{"compound": "S3 Zr1", "space_group": "#11", "system": "+2% strain applied along the [100] axis", "method": "HSE06+D3", "calculated minimum direct band gap [eV]": 1.998, "strain energy E_s [meV/atom]": 2.331, "uniaxial normal stress (compression negative) [GPa]": 1.828, "experiment": "unstrained S3 Zr1 (ZrSe3 type, P21/m): smallest direct gap = 2.57 eV (single crystal, E perpendicular to b, optical absorption)"}
{"compound": "MgAl2O4 spinel", "system": "-2% isotropic strain within the (110) plane", "method": "DSH", "calculated minimum direct band gap [eV]": 9.198}